Q: What does vdW-DF-C09 give for La3YP4 (Pm-3m) (remark: doubtful: it includes the strain energy of another functional's geometry)?
A: The formation energy per atom is -1.59 eV per atom.

Task: estimate the MACE-MPA-0 (machine-learned potential) result for Sn4PbMgSe5S (Pm, No. 6).
Answer: formation energy per atom -0.57 eV per atom

Q: What does DFT (r2SCAN) give for ordered Ba0.5Ca0.5AgAs0.25P0.75 (Cm, No. 8)?
A: The formation energy per atom is -0.88 eV per atom.

Q: What does DFT (r2SCAN) give for Ti3TaHf2N6 (R32, No. 155)?
A: The formation energy per atom is -1.71 eV per atom.

Q: What does PBEsol+SOC give for TlLa2RbSe4 (P-6m2, No. 187) (remark: doubtful: it includes the strain energy of another functional's geometry)?
A: The formation energy per atom is -1.56 eV per atom.

Q: What does DFT (r2SCAN) give for ordered HfGe0.25Sn0.75 (P-43m, No. 215)?
A: The formation energy per atom is 0.59 eV per atom.

Q: What does PET-MAD-S 1.6 (machine-learned potential) give for ordered Cd0.25Zn0.75Se0.5S0.25Te0.25 (Cm, No. 8)?
A: The formation energy per atom is -0.77 eV per atom.

Task: estimate the DFT (LDA) result for ordered GaAs0.6Sb0.4 (R3m, No. 160) (remark: doubtful: it includes the strain energy of another functional's geometry).
Answer: formation energy per atom -0.22 eV per atom